Calculated properties

yttrium sulfide (Y2S3) in Pnma, No. 62, n-type carriers by r²SCAN with spin–orbit coupling (remark: The undoped crystal's own electrons and holes change the coefficient by 10 μV/K or more up to 10¹⁸ per cm³ at 900 K, and the second set's often at heavier doping and lower temperature too. Those values hang on the gap, and on giving electrons and holes the same relaxation time. r2SCAN usually makes a gap too narrow. HSE06 gives these bands a gap of 1.44 eV) => maximum power factor per unit relaxation time (PF/τ) at 300 K 2.9 ×10¹⁰ W/(m K² s), maximum power factor per unit relaxation time (PF/τ) at 600 K 8.1 ×10¹⁰ W/(m K² s), maximum power factor per unit relaxation time (PF/τ) at 900 K 14 ×10¹⁰ W/(m K² s)
C6H6CdINO3 in P-1, No. 2, valence-band holes by HSE06 with spin–orbit coupling (remark: The holes are so heavy that they may hop rather than move in bands, which the calculation assumes) => maximum power factor per unit relaxation time (PF/τ) at 300 K 1.8 ×10¹⁰ W/(m K² s), maximum power factor per unit relaxation time (PF/τ) at 600 K 1.2 ×10¹⁰ W/(m K² s), maximum power factor per unit relaxation time (PF/τ) at 900 K 1.1 ×10¹⁰ W/(m K² s)